Relaxed structures from a DFT study of an extra Ar atom in amorphous Ta4N5

They can include metastable forms, forms that only their symmetry keeps from distorting, and reference structures, such as a clean host or a free molecule. Many lattices were held, and may come from another functional. Learned potentials proposed many of the starting structures, and made any amorphous part.

A cell of the glass with one added Ar atom (1 Ar, 65 N and 52 Ta atoms), relaxed in r2SCAN:
118
Lattice="10.8983 -0.045 0.0814 -0.0471 11.2938 0.0448 0.0775 0.0437 11.3738" pbc="T T T"
N 7.605 1.266 0.163
N 4.324 7.366 0.28
Ta 0.971 8.124 0.338
Ta 6.051 2.76 0.379
N 7.665 9.637 0.358
N 10.187 6.756 0.615
N 4.716 4.342 0.661
Ta 8.468 5.664 0.675
Ta 6.066 11.149 0.738
Ta 3.102 2.894 0.793
N 2.365 9.535 0.761
Ta 9.087 0.025 0.867
N 4.605 1.386 0.93
Ta 6.424 8.103 1.073
N 9.654 3.966 1.367
Ta 9.233 8.469 1.365
N 4.87 9.552 1.364
N 1.401 4.114 1.495
Ta 0.068 2.402 1.623
N 1.806 1.234 1.731
Ta 3.426 11.097 1.755
N 1.627 7.245 2.117
N 7.244 5.184 2.209
Ta 3.462 8.148 2.21
N 9.179 1.485 2.421
N 6.528 2.719 2.456
N 9.322 10.233 2.544
N 4.039 6.153 2.743
N 6.642 11.015 2.693
Ta 5.314 4.526 2.767
Ta 8.425 3.59 2.929
N 3.547 3.421 3.024
Ta 2.229 5.329 2.989
N 6.339 7.896 3.17
N 9.146 7.895 3.353
Ta 7.68 9.566 3.541
Ta 0.253 8.104 3.552
N 3.376 0.279 3.726
Ta 2.381 1.956 3.654
Ta 7.713 6.515 3.709
Ta 6.768 1.337 3.865
N 0.353 2.046 3.875
Ta 9.931 0.33 3.978
N 9.182 4.971 4.104
N 0.454 10.134 4.094
N 3.403 8.177 4.297
N 0.944 6.167 4.393
Ta 2.424 9.976 4.378
N 8.19 2.488 4.744
N 6.147 5.079 4.655
Ta 4.491 6.479 4.789
N 8.139 10.991 4.904
N 5.3 1.586 5.057
Ar 5.482 9.876 5.062
Ta 4.476 3.59 5.151
N 2.551 2.717 5.644
Ta 10.048 5.848 5.626
N 8.119 6.902 5.71
Ta 1.991 7.522 5.654
Ta 2.055 4.786 5.759
N 10.626 7.888 5.782
N 10.355 0.472 6.029
Ta 0.592 2.285 5.983
N 0.047 4.161 6.214
N 2.109 9.449 6.34
Ta 0.101 9.924 6.314
N 5.407 7.358 6.454
Ta 7.584 2.746 6.593
Ta 6.686 5.674 6.56
N 5.712 3.446 6.943
Ta 4.864 1.179 7.039
Ta 8.485 11.208 7.112
Ta 8.911 8.083 7.201
N 6.77 0.852 7.277
N 8.271 4.534 7.321
N 1.99 6.272 7.328
N 4.17 10.67 7.391
N 7.322 9.466 7.497
Ta 5.343 8.99 7.564
Ta 4.018 6.345 7.75
N 8.931 1.965 7.882
N 9.975 6.26 7.859
N 0.723 2.323 8.046
N 0.567 10.746 8.152
Ta 10.032 3.954 8.298
Ta 2.365 9.713 8.335
N 3.749 2.154 8.38
N 6.05 5.693 8.562
Ta 0.779 6.657 8.745
N 3.85 8.243 8.849
Ta 5.335 3.602 8.885
N 3.623 4.735 9.111
Ta 8.093 6.165 9.126
Ta 10.335 1.202 9.219
Ta 2.252 3.192 9.194
N 0.81 4.689 9.239
N 8.728 11.008 9.27
Ta 7.175 1.211 9.372
N 8.862 8.079 9.358
Ta 10.303 9.553 9.412
N 1.121 8.503 9.574
Ta 7.205 9.414 9.629
N 2.781 10.858 9.826
N 7.076 3.258 9.936
Ta 5.571 7.198 9.923
N 5.726 10.889 9.972
Ta 4.195 1.077 10.234
N 9.313 4.845 10.201
N 2.187 1.896 10.63
Ta 4.214 9.45 10.702
N 1.774 6.439 10.807
Ta 8.973 2.953 10.922
Ta 3.558 5.582 10.924
N 7.09 6.55 11.057
Ta 1.473 0.111 11.334
N 10.521 1.361 11.319
Ta 0.345 5.042 11.331
N 10.597 9.861 11.486

A cell of the glass after its guest was taken out (65 N and 52 Ta atoms), relaxed in r2SCAN:
117
Lattice="10.8983 -0.045 0.0814 -0.0471 11.2938 0.0448 0.0775 0.0437 11.3738" pbc="T T T"
N 10.515 9.798 0.126
N 7.611 1.261 0.181
N 4.325 7.366 0.271
Ta 6.05 2.758 0.388
Ta 0.969 8.12 0.362
N 7.659 9.633 0.375
N 10.189 6.756 0.639
N 4.709 4.335 0.664
Ta 8.467 5.66 0.682
Ta 6.06 11.144 0.727
Ta 3.092 2.891 0.78
N 2.366 9.543 0.761
Ta 9.089 0.016 0.878
N 4.599 1.387 0.926
Ta 6.419 8.089 1.073
N 4.863 9.553 1.347
N 9.65 3.956 1.382
Ta 9.214 8.456 1.396
N 1.397 4.112 1.502
Ta 0.06 2.395 1.639
N 1.81 1.235 1.725
Ta 3.426 11.099 1.758
N 7.231 5.18 2.207
N 1.643 7.289 2.151
Ta 3.496 8.166 2.219
N 9.165 1.48 2.43
N 6.509 2.704 2.477
N 9.255 10.23 2.577
N 4.043 6.171 2.731
Ta 5.305 4.53 2.773
N 6.527 10.978 2.75
Ta 8.399 3.568 2.935
N 3.535 3.439 3.028
Ta 2.234 5.337 2.992
N 6.291 7.913 3.242
N 9.146 7.885 3.376
Ta 2.38 1.962 3.648
Ta 0.247 8.152 3.568
Ta 7.583 9.572 3.576
N 3.408 0.305 3.714
Ta 7.714 6.514 3.704
Ta 6.725 1.303 3.895
N 0.345 2.021 3.871
Ta 9.896 0.317 3.983
N 9.168 4.964 4.105
N 0.499 10.158 4.101
N 3.48 8.261 4.333
N 0.942 6.174 4.386
Ta 2.499 10.015 4.441
N 8.164 2.482 4.749
N 6.143 5.09 4.651
Ta 4.522 6.54 4.767
N 8.058 10.996 4.925
N 5.245 1.61 5.042
Ta 4.457 3.628 5.167
N 2.534 2.72 5.637
Ta 10.05 5.846 5.612
Ta 2.009 7.524 5.635
N 8.134 6.894 5.71
Ta 2.045 4.787 5.753
N 10.625 7.896 5.776
N 10.329 0.463 6.023
Ta 0.581 2.28 5.98
N 0.04 4.155 6.209
Ta 0.092 9.923 6.316
N 5.449 7.393 6.415
N 2.083 9.423 6.374
Ta 7.606 2.759 6.606
Ta 6.697 5.675 6.558
N 5.731 3.462 6.93
Ta 4.878 1.148 6.973
N 4.246 10.608 7.143
Ta 8.483 11.205 7.122
Ta 8.916 8.081 7.197
N 6.777 0.883 7.282
N 8.28 4.542 7.338
N 1.999 6.277 7.314
Ta 5.371 9.001 7.512
N 7.331 9.47 7.485
Ta 4.034 6.345 7.714
N 8.943 1.962 7.896
N 9.991 6.26 7.858
N 0.728 2.317 8.04
N 0.556 10.743 8.16
N 3.778 2.123 8.345
Ta 10.045 3.948 8.307
Ta 2.329 9.652 8.358
N 6.051 5.707 8.549
Ta 0.793 6.635 8.742
N 3.875 8.241 8.819
Ta 5.343 3.598 8.874
N 3.64 4.736 9.102
Ta 8.099 6.163 9.127
Ta 10.351 1.199 9.235
Ta 2.285 3.181 9.174
N 0.829 4.675 9.241
N 8.733 11.007 9.284
Ta 7.195 1.211 9.381
N 8.86 8.076 9.355
Ta 10.292 9.552 9.419
N 1.12 8.487 9.578
Ta 7.205 9.421 9.645
N 2.812 10.843 9.784
N 7.079 3.26 9.945
Ta 5.575 7.205 9.915
N 5.727 10.895 9.94
Ta 4.205 1.07 10.23
N 9.323 4.846 10.211
N 2.188 1.883 10.606
Ta 4.223 9.45 10.682
N 1.775 6.434 10.825
Ta 8.975 2.95 10.932
Ta 3.563 5.579 10.918
N 7.091 6.544 11.055
Ta 1.484 0.109 11.326
N 10.526 1.359 11.329
Ta 0.344 5.038 11.337

A cell of the glass after its guest was taken out (65 N and 52 Ta atoms), relaxed in r2SCAN:
117
Lattice="10.8983 -0.045 0.0814 -0.0471 11.2938 0.0448 0.0775 0.0437 11.3738" pbc="T T T"
N 7.635 1.246 0.211
N 4.332 7.344 0.233
N 10.504 9.799 0.183
Ta 6.057 2.738 0.376
Ta 0.948 8.111 0.366
N 7.687 9.606 0.352
N 10.184 6.756 0.612
N 4.736 4.348 0.695
Ta 8.477 5.635 0.677
Ta 6.109 11.117 0.714
Ta 3.11 2.929 0.807
N 2.334 9.555 0.844
Ta 9.083 -0.032 0.94
N 4.604 1.365 0.903
Ta 6.433 8.052 1.006
N 4.876 9.53 1.252
N 9.703 3.901 1.376
N 1.404 4.12 1.51
Ta 9.184 8.429 1.457
N 1.893 1.258 1.746
Ta 0.103 2.358 1.766
Ta 3.507 11.06 1.83
N 1.648 7.21 2.102
Ta 3.523 8.123 2.128
N 7.265 5.123 2.207
N 9.158 1.443 2.479
N 6.461 2.723 2.535
Ta 5.316 4.612 2.732
N 8.971 10.161 2.655
N 4.054 6.173 2.83
Ta 8.408 3.508 2.935
N 6.167 11.036 2.864
Ta 2.284 5.312 3.015
N 3.552 3.487 3.052
N 6.179 7.78 3.075
N 9.265 7.743 3.377
Ta 0.291 7.953 3.6
Ta 2.41 1.968 3.695
Ta 7.801 6.472 3.683
Ta 7.142 9.621 3.675
N 3.328 0.266 3.775
N 0.355 1.938 3.885
Ta 9.768 0.191 3.982
Ta 6.614 1.354 3.972
N 0.395 10.031 4.003
N 9.156 4.917 4.13
N 3.212 8.152 4.201
Ta 2.357 9.962 4.348
N 1.045 6.11 4.478
N 5.944 5.277 4.621
N 8.102 2.538 4.792
Ta 4.905 7.201 4.78
N 7.907 11.067 4.946
N 5.088 1.722 5.027
Ta 4.386 3.744 5.213
N 5.816 8.898 5.292
N 2.476 2.682 5.681
Ta 10.033 5.796 5.681
Ta 1.954 4.738 5.835
N 8.117 6.787 5.752
Ta 2.03 7.548 5.802
N 10.679 7.812 5.83
N 10.306 0.37 6
Ta 0.544 2.199 6.024
N 10.886 4.02 6.319
N 2.145 9.547 6.283
Ta 0.087 9.865 6.359
Ta 6.678 5.462 6.536
Ta 7.663 2.722 6.656
N 5.757 3.475 6.887
Ta 4.879 1.217 6.989
Ta 8.461 11.149 7.088
Ta 8.923 8.057 7.193
Ta 5.388 9.076 7.195
N 6.777 0.886 7.303
N 2.133 6.128 7.347
N 4.217 10.701 7.295
N 8.303 4.514 7.435
N 7.342 9.447 7.485
Ta 4.14 6.383 7.676
N 9.005 1.911 7.909
N 10.024 6.238 7.897
N 0.746 2.272 8.094
N 0.579 10.682 8.159
Ta 2.421 9.643 8.285
N 3.797 2.143 8.379
Ta 10.087 3.915 8.386
N 6.085 5.725 8.5
Ta 0.867 6.688 8.717
N 3.945 8.252 8.732
Ta 5.366 3.624 8.879
N 3.664 4.729 9.098
Ta 8.125 6.134 9.106
Ta 2.301 3.183 9.214
Ta 10.353 1.162 9.3
N 0.859 4.679 9.25
N 8.85 8.068 9.329
N 8.748 10.987 9.282
Ta 7.201 1.175 9.395
Ta 10.314 9.521 9.441
N 1.142 8.51 9.623
Ta 7.21 9.428 9.648
N 2.789 10.82 9.82
N 7.098 3.237 9.943
Ta 5.589 7.219 9.863
N 5.714 10.866 9.938
Ta 4.229 1.051 10.229
N 9.326 4.822 10.229
Ta 4.227 9.439 10.646
N 2.257 1.887 10.671
N 1.799 6.443 10.793
Ta 3.589 5.568 10.892
Ta 8.97 2.915 10.975
N 7.108 6.503 11.022
Ta 0.368 5.068 11.32
Ta 1.529 0.089 11.364
N 10.569 1.351 11.404

A cell of the glass with one added Ar atom (1 Ar, 65 N and 52 Ta atoms), relaxed in r2SCAN:
118
Lattice="10.8983 -0.045 0.0814 -0.0471 11.2938 0.0448 0.0775 0.0437 11.3738" pbc="T T T"
N 7.62 1.308 0.161
N 4.4 7.336 0.24
N 10.513 9.865 0.183
Ta 5.998 2.849 0.327
N 7.723 9.613 0.28
Ta 1.013 8.186 0.425
N 10.258 6.804 0.548
Ta 6.133 11.137 0.562
Ta 8.534 5.684 0.696
N 4.573 1.411 0.836
Ta 2.965 2.944 0.818
Ta 9.063 0.004 0.906
N 4.528 4.328 0.888
N 2.401 9.676 0.935
Ta 6.5 8.053 0.961
N 4.94 9.566 1.144
N 9.712 3.929 1.34
Ta 9.241 8.459 1.44
N 1.409 4.171 1.612
N 1.923 1.302 1.802
Ta 0.064 2.405 1.767
Ta 3.653 11.102 1.943
N 1.783 7.222 2.049
Ta 3.775 8.128 2.145
N 7.22 5.23 2.176
N 9.082 1.47 2.424
N 6.406 2.76 2.405
N 8.748 10.151 2.607
N 5.885 -0.009 2.73
Ta 8.352 3.516 2.85
Ta 5.396 4.57 2.771
N 4.096 6.2 2.926
Ta 2.252 5.434 3.027
N 6.052 7.905 3.041
N 9.425 7.619 3.275
Ta 0.409 8.096 3.511
Ta 6.869 9.85 3.535
N 3.211 3.611 3.623
Ta 7.77 6.587 3.624
N 3.185 0.072 3.78
Ta 9.62 0.148 3.877
Ta 2.264 1.818 3.873
N 0.254 2.007 3.909
Ta 6.481 1.526 3.973
N 9.106 4.975 4.017
N 0.16 9.995 3.955
N 3.028 8.27 4.123
N 1.025 6.043 4.423
N 6.027 5.439 4.633
N 8.037 2.674 4.731
Ta 4.818 7.167 4.756
N 7.686 11.193 4.827
N 4.876 1.857 5.033
Ta 3.629 9.981 5.046
Ta 4.648 3.954 5.231
N 5.491 9.193 5.205
Ta 10.1 5.727 5.497
N 8.166 6.816 5.672
Ta 2.079 7.357 5.706
N 10.736 7.766 5.736
N 10.1 0.219 5.849
N 2.015 1.414 5.883
Ta 0.114 2.093 6.015
Ta 0.112 9.805 6.047
N 10.698 3.996 6.244
N 2.064 9.343 6.189
Ar 2.436 4.247 6.504
Ta 7.777 2.81 6.636
Ta 6.778 5.562 6.591
N 5.859 3.527 6.897
Ta 5.038 1.417 6.969
Ta 9.023 7.986 7.127
N 4.048 10.805 7.056
Ta 8.46 11.058 7.053
N 6.923 0.994 7.33
Ta 5.421 9.163 7.3
N 7.387 9.388 7.349
N 9.393 1.946 7.51
N 8.297 4.526 7.581
Ta 4.202 6.568 7.698
N 2.16 6.905 7.682
Ta 2.235 0.766 7.799
N 10.059 6.222 7.814
N 0.621 10.756 7.921
N 0.852 2.348 8.151
Ta 2.386 9.31 8.232
N 3.738 2.231 8.304
Ta 10.155 3.974 8.255
N 6.124 5.745 8.515
N 4.106 8.363 8.828
Ta 5.335 3.693 8.891
Ta 0.731 6.8 8.894
N 3.654 4.87 9.063
Ta 8.203 6.134 9.094
N 8.717 11.07 9.192
Ta 10.36 1.189 9.306
Ta 2.301 3.348 9.302
N 0.851 4.766 9.26
N 8.945 8.097 9.267
Ta 10.393 9.645 9.313
Ta 7.07 1.184 9.445
Ta 7.334 9.443 9.599
N 2.79 10.833 9.633
N 1.163 8.637 9.728
N 5.687 10.82 9.739
N 7.093 3.236 9.878
Ta 5.642 7.231 9.864
Ta 4.254 1.085 10.18
N 9.364 4.849 10.252
N 2.306 1.88 10.649
Ta 4.242 9.529 10.621
N 1.843 6.497 10.826
Ta 8.942 2.955 10.938
Ta 3.631 5.613 10.916
N 7.194 6.534 10.983
Ta 1.504 0.141 11.343
N 10.564 1.423 11.366
Ta 0.426 5.092 11.373

A cell of the glass after its guest was taken out (65 N and 52 Ta atoms), relaxed in r2SCAN:
117
Lattice="10.8983 -0.045 0.0814 -0.0471 11.2938 0.0448 0.0775 0.0437 11.3738" pbc="T T T"
N 7.636 1.319 0.184
N 4.394 7.372 0.213
N 10.505 9.899 0.183
Ta 6.012 2.864 0.336
N 7.723 9.617 0.275
Ta 1.013 8.209 0.428
N 10.235 6.815 0.53
Ta 6.136 11.163 0.598
Ta 8.498 5.693 0.703
Ta 3.03 2.972 0.84
Ta 9.073 0.01 0.923
N 4.588 1.425 0.851
N 4.6 4.38 0.858
Ta 6.487 8.076 0.941
N 2.364 9.701 0.962
N 4.926 9.592 1.142
N 9.697 3.893 1.339
Ta 9.247 8.463 1.432
N 1.39 4.167 1.57
N 1.958 1.323 1.81
Ta 0.145 2.4 1.83
N 1.765 7.195 2.03
Ta 3.628 11.118 1.952
Ta 3.744 8.147 2.127
N 7.22 5.208 2.204
N 9.204 1.451 2.456
N 6.409 2.773 2.463
N 8.714 10.142 2.619
N 5.836 0.006 2.773
Ta 5.335 4.563 2.827
Ta 8.352 3.513 2.883
N 4.113 6.232 2.862
Ta 2.255 5.424 2.992
N 6.092 7.904 3.036
N 9.433 7.585 3.253
N 3.351 3.631 3.423
Ta 0.421 8.066 3.515
Ta 6.834 9.847 3.547
Ta 7.774 6.582 3.629
N 3.087 0.019 3.797
Ta 9.575 0.108 3.924
N 0.385 2.096 3.939
Ta 6.396 1.525 4.014
Ta 2.424 1.853 3.958
N 0.118 9.956 3.967
N 9.098 4.944 4.055
N 2.922 8.244 4.089
N 0.999 5.969 4.379
N 8.038 2.619 4.726
N 5.96 5.42 4.654
Ta 4.769 7.138 4.699
N 7.659 11.183 4.862
N 4.721 1.9 5.002
Ta 3.578 9.914 5.027
N 5.462 9.152 5.201
Ta 4.474 4.008 5.33
Ta 10.107 5.704 5.535
N 8.139 6.818 5.67
Ta 2.114 7.16 5.676
N 10.745 7.711 5.712
N 10.157 0.219 5.856
N 2.114 1.535 5.951
Ta 0.207 2.127 6
Ta 0.128 9.764 6.058
N 2.071 9.22 6.2
N 10.909 4.047 6.29
Ta 7.761 2.765 6.618
Ta 6.747 5.551 6.568
N 5.845 3.53 6.843
Ta 5.007 1.418 6.949
N 4.045 10.787 7.047
Ta 8.479 11.055 7.036
Ta 9.027 7.991 7.116
N 6.911 0.974 7.342
Ta 5.421 9.158 7.267
N 7.385 9.39 7.341
N 9.422 1.969 7.473
N 8.318 4.516 7.491
Ta 4.142 6.485 7.703
N 2.114 6.911 7.695
N 10.04 6.214 7.818
Ta 2.239 0.772 7.865
N 0.645 10.738 7.894
N 0.858 2.356 8.181
Ta 10.201 3.984 8.205
Ta 2.375 9.289 8.225
N 3.752 2.247 8.305
N 6.134 5.743 8.506
N 4.125 8.348 8.771
Ta 5.334 3.694 8.857
Ta 0.708 6.818 8.914
N 3.642 4.869 9.05
Ta 8.209 6.111 9.082
N 8.718 11.083 9.175
Ta 10.343 1.212 9.309
Ta 2.313 3.365 9.287
N 0.834 4.766 9.289
N 8.934 8.096 9.251
Ta 10.395 9.655 9.291
Ta 7.068 1.197 9.448
Ta 7.339 9.464 9.596
N 2.806 10.845 9.636
N 1.164 8.658 9.742
Ta 5.643 7.24 9.847
N 5.701 10.835 9.772
N 7.088 3.251 9.87
Ta 4.262 1.107 10.19
N 9.354 4.853 10.262
Ta 4.264 9.539 10.608
N 2.325 1.94 10.684
N 1.837 6.512 10.825
Ta 8.937 2.966 10.942
Ta 3.629 5.626 10.909
N 7.184 6.541 10.972
Ta 1.509 0.168 11.328
N 10.588 1.451 11.384
Ta 0.383 5.136 11.378

A cell of the glass after its guest was taken out (65 N and 52 Ta atoms), relaxed in r2SCAN:
117
Lattice="10.8983 -0.045 0.0814 -0.0471 11.2938 0.0448 0.0775 0.0437 11.3738" pbc="T T T"
Ta 1.43 0.06 0.087
N 7.62 1.241 0.191
N 10.508 9.818 0.19
N 4.369 7.311 0.257
N 7.711 9.57 0.302
Ta 6.022 2.749 0.381
Ta 0.997 8.14 0.428
N 10.216 6.781 0.55
Ta 8.495 5.637 0.675
Ta 6.112 11.085 0.657
Ta 3.1 2.919 0.849
N 4.695 4.357 0.759
Ta 9.058 -0.035 0.93
N 4.58 1.316 0.896
Ta 6.465 8.033 0.998
N 2.302 9.618 1.08
N 4.874 9.519 1.182
N 9.697 3.868 1.314
N 1.376 4.103 1.509
Ta 9.214 8.413 1.468
N 1.933 1.221 1.799
Ta 0.108 2.332 1.799
Ta 3.58 11.04 2.038
N 1.712 7.173 2.088
N 7.244 5.162 2.196
Ta 3.665 8.106 2.162
N 9.135 1.439 2.457
N 6.452 2.724 2.492
N 8.809 10.149 2.633
Ta 5.327 4.535 2.769
Ta 8.387 3.517 2.898
N 4.038 6.156 2.9
N 5.877 11.125 2.859
Ta 2.261 5.289 3.016
N 3.516 3.438 3.103
N 6.054 7.803 3.08
N 9.417 7.596 3.313
Ta 7.779 6.544 3.627
Ta 0.412 8.088 3.576
Ta 6.973 9.712 3.568
Ta 2.344 1.91 3.793
N 3.124 0.135 3.917
N 0.305 1.915 3.905
Ta 9.746 0.15 3.955
Ta 6.584 1.386 3.985
N 0.178 9.981 4.015
N 9.131 4.94 4.085
N 2.992 8.254 4.168
N 1.041 6.072 4.476
N 5.916 5.266 4.643
N 8.062 2.615 4.76
Ta 4.733 7.035 4.763
N 7.8 11.106 4.878
N 5.037 1.677 5.038
Ta 3.706 9.95 5.041
Ta 4.356 3.704 5.238
N 5.529 9.006 5.2
Ta 10.035 5.814 5.59
N 2.372 2.661 5.71
N 8.102 6.829 5.686
Ta 1.932 4.724 5.845
N 10.694 7.818 5.782
N 10.247 0.297 5.931
Ta 2.003 7.549 5.857
Ta 0.348 2.2 6.128
Ta 0.135 9.852 6.194
N 10.858 4.072 6.299
N 2.16 9.563 6.29
Ta 6.686 5.518 6.542
Ta 7.759 2.775 6.633
N 5.799 3.475 6.879
Ta 4.979 1.304 7.014
N 4.325 10.668 7.047
Ta 8.955 8.051 7.135
Ta 8.492 11.121 7.074
N 2.138 6.084 7.348
Ta 5.421 8.984 7.26
N 6.91 0.994 7.353
N 8.319 4.556 7.438
N 7.344 9.454 7.397
N 9.388 1.992 7.531
Ta 4.126 6.368 7.715
N 10.046 6.277 7.877
N 0.839 2.319 8.132
N 0.566 10.709 8.115
Ta 2.312 9.595 8.342
N 3.791 2.119 8.389
Ta 10.111 3.942 8.398
N 6.096 5.703 8.512
Ta 0.87 6.73 8.719
N 3.952 8.243 8.742
Ta 5.364 3.604 8.883
N 3.674 4.727 9.104
Ta 8.164 6.153 9.079
Ta 2.328 3.179 9.243
N 8.727 11.048 9.215
Ta 10.392 1.19 9.284
N 0.88 4.698 9.262
N 8.836 8.098 9.269
Ta 10.306 9.579 9.418
Ta 7.066 1.123 9.471
Ta 7.224 9.435 9.622
N 1.107 8.542 9.655
N 5.653 10.829 9.844
N 7.087 3.2 9.9
Ta 5.608 7.182 9.881
N 2.773 10.781 9.871
Ta 4.197 1.023 10.225
N 9.323 4.824 10.217
Ta 4.269 9.418 10.618
N 2.264 1.882 10.717
N 1.829 6.482 10.793
Ta 8.921 2.899 10.942
Ta 3.586 5.556 10.907
N 7.14 6.489 10.997
Ta 0.371 5.107 11.3
N 10.569 1.372 11.385

A cell of the glass after its guest was taken out (65 N and 52 Ta atoms), relaxed in r2SCAN:
117
Lattice="10.8983 -0.045 0.0814 -0.0471 11.2938 0.0448 0.0775 0.0437 11.3738" pbc="T T T"
N 7.647 1.308 0.196
N 4.391 7.382 0.207
N 10.5 9.902 0.191
Ta 6.023 2.863 0.343
N 7.716 9.602 0.271
Ta 1.011 8.204 0.422
N 10.24 6.803 0.51
Ta 6.137 11.166 0.618
Ta 8.5 5.684 0.694
N 4.592 1.431 0.848
Ta 3.051 2.978 0.834
N 4.621 4.392 0.846
Ta 9.077 -0.007 0.93
Ta 6.48 8.069 0.921
N 2.359 9.703 0.964
N 4.928 9.592 1.151
N 9.709 3.879 1.342
Ta 9.254 8.45 1.415
N 1.408 4.181 1.558
N 1.969 1.333 1.817
Ta 0.195 2.412 1.868
N 1.764 7.193 2.025
Ta 3.63 11.128 1.962
Ta 3.73 8.152 2.121
N 7.242 5.197 2.208
N 9.298 1.398 2.476
N 6.429 2.78 2.463
N 8.642 10.09 2.625
N 5.779 0.039 2.784
Ta 5.334 4.566 2.829
Ta 8.37 3.525 2.896
N 4.122 6.243 2.852
Ta 2.263 5.426 2.993
N 6.137 7.89 3.034
N 9.441 7.558 3.225
N 3.384 3.65 3.394
Ta 0.424 8.055 3.509
Ta 7.78 6.575 3.631
Ta 6.751 9.855 3.564
N 2.989 11.291 3.843
Ta 9.478 0.038 3.935
Ta 6.349 1.546 4.022
Ta 2.479 1.877 3.978
N 0.461 2.254 3.95
N 0.08 9.939 3.953
N 9.107 4.923 4.077
N 2.916 8.241 4.085
N 0.997 5.965 4.377
N 8.033 2.589 4.717
N 5.973 5.42 4.651
Ta 4.766 7.135 4.694
N 7.589 11.175 4.871
N 4.659 1.917 5.009
Ta 3.561 9.916 5.03
N 5.452 9.139 5.197
Ta 4.473 4.032 5.34
Ta 10.114 5.706 5.554
N 8.148 6.827 5.661
Ta 2.108 7.159 5.673
N 10.743 7.711 5.71
N 10.152 0.234 5.827
N 2.107 1.514 5.963
Ta 0.222 2.147 5.976
Ta 0.116 9.773 6.045
N 0.035 4.11 6.24
N 2.057 9.218 6.197
Ta 7.755 2.756 6.607
Ta 6.76 5.569 6.566
N 5.845 3.537 6.836
Ta 5.004 1.413 6.947
N 4.052 10.78 7.045
Ta 9.023 7.998 7.117
Ta 8.492 11.066 7.053
Ta 5.421 9.149 7.263
N 7.38 9.408 7.348
N 6.909 0.971 7.351
N 9.424 1.968 7.465
N 8.322 4.517 7.471
Ta 4.144 6.482 7.699
N 2.115 6.901 7.692
N 10.035 6.22 7.822
Ta 2.233 0.777 7.871
N 0.638 10.745 7.887
N 0.861 2.358 8.191
Ta 10.197 3.978 8.216
Ta 2.374 9.291 8.218
N 3.756 2.25 8.305
N 6.133 5.736 8.504
N 4.117 8.346 8.769
Ta 5.343 3.693 8.854
Ta 0.709 6.821 8.911
N 3.65 4.87 9.048
Ta 8.204 6.113 9.08
N 8.719 11.084 9.181
Ta 10.354 1.209 9.311
Ta 2.32 3.367 9.29
N 0.837 4.768 9.287
N 8.93 8.094 9.254
Ta 10.392 9.658 9.285
Ta 7.073 1.197 9.45
Ta 7.332 9.461 9.591
N 2.809 10.846 9.633
N 1.163 8.664 9.737
Ta 5.643 7.244 9.839
N 5.705 10.843 9.796
N 7.092 3.249 9.873
Ta 4.265 1.112 10.19
N 9.351 4.84 10.256
Ta 4.261 9.538 10.613
N 2.324 1.94 10.689
N 1.844 6.514 10.819
Ta 3.636 5.627 10.907
Ta 8.943 2.956 10.952
N 7.171 6.52 10.972
Ta 1.517 0.163 11.31
N 10.591 1.438 11.389
Ta 0.393 5.135 11.369

A cell of the glass with one added Ar atom (1 Ar, 65 N and 52 Ta atoms), relaxed in r2SCAN:
118
Lattice="11.1636 0.2478 0.2012 0.2435 11.2191 0.0495 0.196 0.0477 11.1104" pbc="T T T"
N 1.669 8.707 0.116
Ta 1.391 3.408 0.209
N 5.908 4.247 0.309
N 0.342 1.293 0.362
N 5.369 6.903 0.65
N 7.963 9.643 0.605
N 5.812 1.263 0.743
N 3.084 4.67 0.7
Ta 3.699 8.385 0.774
Ta 4.463 2.882 0.947
N 0.309 5.14 1.018
Ta 7.139 5.754 1.111
N 10.374 8.845 1.081
Ta 6.548 8.489 1.477
N 3.674 10.621 1.532
Ta 1.968 0.9 1.697
N 8.895 4.8 1.668
N 2.414 6.996 1.769
N 8.087 0.808 2.003
N 0.856 10.554 2.007
Ta 10.182 1.036 2.236
N 1.555 2.98 2.211
Ta 0.926 8.42 2.154
Ta 10.051 6.645 2.422
Ta 9.043 9.798 2.395
Ta 1.807 5.157 2.539
N 4.646 8.448 2.697
Ta 6.356 1.602 2.766
N 4.293 2.567 2.777
N 6.707 6.524 2.893
N 6.812 3.605 3.449
N 7.274 9.416 3.427
N 10.199 8.384 3.497
Ta 3.817 10.208 3.493
N 5.147 0.268 3.641
N 9.944 2.588 3.551
Ta 8.746 4.091 3.64
N 3.59 5.198 3.6
Ta 3.182 7.277 3.809
Ta 0.761 2.597 3.95
N 10.107 11.036 3.916
N 2.077 8.942 4.044
Ta 5.513 5.141 4.054
Ta 1.127 10.828 4.107
N 9.549 5.795 4.193
Ta 5.977 7.943 4.155
N 0.884 4.651 4.294
N 7.42 1.218 4.477
Ta 4.008 1.766 4.632
Ta 6.746 10.674 5.123
Ta 10.297 9.412 5.205
N 3.044 11.273 5.2
N 5.076 9.415 5.327
Ta 9.138 1.201 5.414
N 2.256 2.682 5.357
Ta 6.529 2.851 5.507
Ta 2.743 4.691 5.498
N 5.768 6.467 5.532
N 11.242 1.33 5.564
N 4.636 3.767 5.625
Ar 8.117 7.659 5.68
N 8.726 3.359 5.761
Ta 10.743 5.824 5.861
N 2.956 6.901 5.882
N 11.292 7.627 5.939
N 8.678 10.395 5.913
Ta 1.753 8.58 6.285
N 5.103 1.282 6.377
Ta 1.679 1.161 6.591
Ta 4.642 7.854 6.709
N 1.164 4.952 6.894
Ta 4.136 10.486 6.956
Ta 5.71 5.214 7.066
N 6.593 10.346 7.219
N 10.611 9.574 7.381
N 2.079 10.347 7.423
N 8.681 1.15 7.512
N 9.559 6.212 7.487
Ta 4.312 3.03 7.625
Ta 8.757 3.208 7.761
Ta 6.523 1.139 7.88
Ta 2.818 5.873 8.034
Ta 8.608 10.318 8.011
N 2.595 2.209 8.113
N 1.592 7.619 8.129
N 7.399 4.708 8.18
N 6.122 7.435 8.172
Ta 10.738 7.699 8.22
N 0.299 1.502 8.267
Ta 0.972 3.589 8.383
Ta 7.946 6.659 8.589
Ta 11.394 10.977 8.567
N 4.588 4.763 8.844
N 8.857 8.475 9.021
Ta 5.87 9.385 9.012
N 10.141 4.009 9.103
N 4.13 10.678 9.093
N 5.339 2.13 9.213
Ta 2.556 9.13 9.238
N 7.208 10.953 9.481
Ta 6.654 3.51 9.634
Ta 2.002 1.076 9.731
N 1.76 4.866 9.667
N 3.482 7.259 10.004
N 9.963 11.166 9.978
N 8.255 2.46 10.082
Ta 10.296 2.18 10.192
N 10.937 6.999 10.19
N 8.301 6.072 10.429
Ta 4.558 5.677 10.673
Ta 10.176 5.181 10.942
Ta 1.676 6.609 10.999
Ta 9.2 7.995 11.042
Ta 4.763 11.357 11.017
N 3.212 1.924 11.135
N 5.59 9.411 11.065
Ta 0.427 10.314 11.13
Ta 8.108 0.477 11.161
